{"formula": "polar orthorhombic (space group No. 29) ZrO2 with Sr on 3.12% of cation sites, compensating V_O on 1.56% and uncompensated V_O on 3.12% of O sites", "case": "stress-free, one quasi-random Zr31SrO61 cell", "xc": "HSE06 on r²SCAN+rVV10 geometries", "remark": "not checked against measurements", "calculated bandgap (counting any defect levels) [eV]": 2.1}
{"formula": "clean anatase TiO2(101) surface", "case": "S atom (bonded to 2 C, and to Ti of the surface) of intact adsorbed thiophene, coverage 0.86 per nm²", "xc": "PBEsol ΔSCF on r²SCAN+rVV10 geometries", "remark": "its lab check passed, but had no case like this", "BE(S 2p3/2) relative to E_vac of the surface prior to adsorption (single-line experimental calibration) [eV]": 169.46}
{"formula": "the aqueous oxidation of the Si-C bond of Si(OH)2F-CH3 (a cluster model of a low-k organosilicate) by H2O2", "case": "3 further explicit waters, etchant at 1 mol/L, multistep oxidation", "xc": "B3LYP-D4/C-PCM", "remark": "this method missed its lab check", "free energy rise between the two structures that determine the ωB97M-V barrier (25 °C) [kJ/mol]": 138.3}
{"formula": "alpha-quartz GeO2", "case": "aluminum–hydrogen defect pair (Al_Ge–H_i), in its lowest form at each charge", "xc": "HSEsol", "remark": "not checked against measurements", "P_min (q = 0), lowest principal value of the elastic dipole tensor Pij (P > 0 for expansion) [eV]": -1.0, "second-largest principal component of the elastic dipole tensor for charge state 0 (positive if the defect expands the lattice) [eV]": 1.0, "P1 in the 0 charge state (elastic dipole principal values ordered P1 ≥ P2 ≥ P3, positive for dilatation of the crystal) [eV]": 3.3}
{"formula": "hydroxylated monoclinic HfO2(001), with 7.6 bridging OH per nm², then modified (added HF: 0.9 per nm²)", "case": "recoil ejection of F from the surface, kick along the outward normal to the F atom, which has 1 F-Hf bond to the surface and lies 0.08 Å below the highest atom, 1.06 nm² cell at 0 K, one trajectory after a recoil of 8.409 eV", "xc": "r²SCAN molecular dynamics", "remark": "the fragment may still share charge with the slab where its flight was stopped", "ΔE_pot at 50.67 fs [eV]": 5.09}
{"formula": "BAs (F-43m) with Ge on 3.12% of the B sites (1.1×10²¹ cm⁻³)", "case": "periodic array of neutral dopants, at the undoped r2SCAN lattice, no spin-orbit coupling", "xc": "LAK on r²SCAN geometries", "remark": "the same calculation in HSE06 missed its lab check", "calculated ΔEg (undoped host, same electron density, jellium background) [eV]": -0.009, "optical mass of the pristine host at the same free-electron density with compensating jellium [m_e]": 0.377, "bare plasma frequency ωp of the dopant-free host with equally many electrons in jellium [eV]": 2.04}
{"formula": "amorphous In-Ga-Zn oxide (In:Ga:Zn = 3:2:1)", "case": "In atom (bonded to 5 O and 1 H; to 6 O without the defect; 2.29 Å from the defect) at an O vacancy holding two H (charge +2; as one H on metal and a hydroxyl; the missing O was bonded to 2 In and 2 Ga; nearest metals Ga at 1.7 Å, In at 2.3 Å, In at 2.4 Å, Ga at 2.6 Å and In at 3.5 Å)", "xc": "HSE06 on r²SCAN geometries", "remark": "such values missed their lab check, which had only other elements; a learned potential made the glass", "¹¹⁵In nuclear quadrupole coupling constant (C_Q) [MHz]": 309}
{"formula": "bare MgO(100) surface", "case": "one impact of a neutral 35 eV Ar atom, incident along the normal, aimed at a point 0.1 Å from the highest Mg atom, on a line that passes 0.10 Å from Mg at the top and 0.09 Å from O 2.1 Å below the top, slab at 0 K, depths below the host's highest atom, negative above it", "xc": "r²SCAN molecular dynamics", "remark": "the total energy wasn't well conserved; one trajectory, not a mean", "ΔE_pot at 45.4 fs [eV]": 19.73, "ΔE_pot at 79 fs [eV]": 18.60, "ΔE_pot at 97.8 fs [eV]": 16.00, "ΔE_pot at 113.9 fs [eV]": 12.37, "ΔE_pot at 149 fs [eV]": 13.00, "ΔE_pot at 166.3 fs [eV]": 13.92}
{"formula": "second transition state in the aqueous cleavage of the Si-C bond of Si(OH)3-CH3 (a cluster model of a low-k organosilicate) by acid hydrolysis with H3O⁺", "case": "1 further explicit water, etchant at 1 mol/L, dissociative path; at this point: H transfer", "xc": "ωB97M-V/SMD//B3LYP-D4", "Wiberg bond index of the Si–C bond to the leaving group": 0.03, "IAO charge on the central Si atom [e]": 1.98, "leaving-carbon IAO charge [e]": -0.68}
{"formula": "β-Si3N4(0001) surface with 6.0 F atoms and 6.0 NH groups per nm²", "case": "etch step (*N)SiF3 + HF(g) + HF(g) → *NH + HF(g) + SiF4(g) (HF breaking the last Si-N back bond, with a second HF as the proton's relay; once the site has reacted with 2 HF), 1.50 nm² cell", "xc": "HSE06-D3(BJ)//r²SCAN+rVV10", "remark": "one edge is a state of the slab's back", "calculated band gap of the thin slab before the reaction step, including surface states [eV]": 4.99, "highest occupied level of the slab relative to the vacuum level before reaction [eV]": -7.04, "lowest unoccupied level of the slab relative to the vacuum level before reaction [eV]": -2.06, "calculated gap between the highest occupied and lowest unoccupied levels of the thin slab, surface states included, after the step and loss of any gaseous product [eV]": 4.99, "highest occupied eigenvalue of the reacted slab, referenced to the vacuum level, with no gas-phase products present [eV]": -6.74, "vacuum-aligned lowest unoccupied level of the product slab, free of gaseous products [eV]": -1.75}
{"formula": "single Co adatom at an A step (with a square microfacet) of Au(111)", "xc": "transition-state theory on RPBE with r²SCAN+rVV10's prefactor", "remark": "the same calculation in r2SCAN+rVV10 missed its lab check on barriers; the prefactor is assumed, and may be tenfold off; only a scale, as the barrier is under 3 kT", "per-path rate constant for interlayer exchange down the step at 25 °C [s⁻¹]": 5.7e+11, "per-path rate constant for interlayer exchange down the step at 100 °C [s⁻¹]": 7.1e+11, "per-path rate constant for interlayer exchange down the step at 250 °C [s⁻¹]": 9.1e+11, "per-path rate constant for interlayer exchange down the step at 400 °C [s⁻¹]": 1e+12}
{"formula": "H-terminated Si(001)-(2×1) except at the reaction site", "case": "reaction Si4H10(g) → Si2H5* + Si2H5* (dissociative adsorption) at neighbouring atoms of two dimers in one row (bare Si and bare Si), 2.36 nm² cell", "xc": "rev-vdW-DF2//r²SCAN+rVV10", "remark": "r2SCAN+rVV10 missed its lab check on barriers; a barrierless path may exist", "barrier height referenced to the adsorbed state [eV]": 0.32, "transition-state energy relative to the separated reactants [eV]": -0.57, "activation energy of the reverse reaction [eV]": 2.21, "overall energy barrier (largest rise from any state to a later one) [eV]": 0.32}
{"formula": "perovskite BaZrO3 supercell of 8 formula units with 2 Zr replaced by Sc and 1 O removed", "case": "lowest arrangement found, stress-free, space group Amm2, pseudocubic axes a ≤ b ≤ c", "xc": "DFT (LDA)", "remark": "the same calculation in PBEsol on the r2SCAN+rVV10 structure missed its lab check", "ε∞,aa": 4.85, "ε∞ along b": 4.85, "ε∞ along c": 4.80}
{"formula": "HfO4Zr", "sg": "Pc", "case": "oxygen-site nitrogen (NO), on the O site with 2 Hf + 2 Zr neighbours at a mean 2.19 Å, net spin 0 μB at charge +5 and 1 μB at charge +4, in a metastable form at charge +5", "xc": "HSE06 + one-dimensional multiphonon theory", "remark": "it has rearranged away from the named sites; one charge is never the lowest (negative U); an unsure charge correction; a lower structure may be missing; the host also self-traps holes; the repulsion is overstated; such values missed their lab check badly, and real capture can be far faster", "hole capture cross-section σp at 300 K via direct multiphonon emission, defect charge q = +4 before capture [cm²]": 2.7e-23, "hole capture cross-section σp at 450 K via direct multiphonon emission, defect charge q = +4 before capture [cm²]": 1.1e-21, "hole capture coefficient Cp at 300 K by direct multiphonon capture, initial charge state +4 [cm³/s]": 2e-16, "Ea of the hole-capture cross-section σp(T) around 300 K (initial charge state q = +4) [eV]": 0.26}
{"formula": "gaseous Co(EtCp)F", "case": "name: (ethylcyclopentadienyl)fluorocobalt", "xc": "ωB97X-D3(BJ)", "minimum center–ligand bond length r(Co–C) [Å]": 2.168, "maximum Co–C distance (central atom to ligand) [Å]": 2.272, "Co-F internuclear distance [Å]": 1.789, "EtCp-Co-F angle [degrees]": 159}
{"formula": "a-In–Ga–Zn–O with cation ratio In:Ga:Zn = 1:1:2", "case": "O atom (bonded to 2 In and 2 Zn; 2.62 Å from the defect) at interstitial H (charge -1; as a hydroxyl; nearest metals Zn at 2.2 Å, In at 2.4 Å, Zn at 2.4 Å, Zn at 2.7 Å and Zn at 3.0 Å)", "xc": "HSE06 on r²SCAN geometries", "remark": "such values missed their lab check; a learned potential made the glass; it may ionize in a larger cell; metals trap two of the electrons, and in HSE06 such forms are almost never as stable as charge +1", "C_Q(¹⁷O) [MHz]": -2.00}